GGA-PBEsol gives the (010) surface of CoPS [P21/c] (5.3 Å film) a surface energy of 1.6 J/m2.

HSE12s gives a neutral Te interstitial in Sc$_3$Te$_4$ [Pbam] (28 atoms per supercell) a density of states within about 0.4 eV of the Fermi level of 0.198 states/eV per atom.

OFR2 predicts that Ru substituting for Al in 2H-CuAlO2 [P63/mmc] (25% Ru) has a net spin moment of the cell of 0.940 μB and a largest spin moment on one atom of 0.845 μB.

MACE-MPA-0 (machine-learned potential) gives ordered Ba$_{0.5}$Sr$_{1.5}$Sb$_2$O$_7$ [Amm2] (remark: doubtful: the cell and its end members may not have kept one structure) an energy of mixing from Sr2Sb2O7 and Ba2Sb2O7 in the Cmcm structure of 6.216 meV/atom.